Simulation summary

Calculations on the reaction Mo(CH2CHCH2)Cp(CO)2* + O* → MoCp(CO)2* + CH2CH(CH2)O* on Mo(321) precovered with 10.8 O per nm² (supercell area of 1.67 nm²) with rev-vdW-DF2 (remark: this method missed its lab check on clean surfaces' barriers; an adsorbed state may be short-lived; it may split as it lands; the barrier may be far too high, as the path may not begin at the reactant's lowest pose; the surface itself rearranges; the program warned about an electronic state; the layer rearranges into a higher form than its reference, and a lower one may exist; the path's real top is probably higher; only an estimate, as no saddle converged; further bonds break past the saddle) yield an activation barrier from the separately adsorbed reactants of 4.48 eV. With r²SCAN on PBEsol geometries, we obtain for Pd randomly substituted for Ni in NiSi (Pnma) (concentration 6% on the nickel sublattice, 3.1 per 100 sites overall) a density of states at the Fermi level of 0.26 states/(eV atom).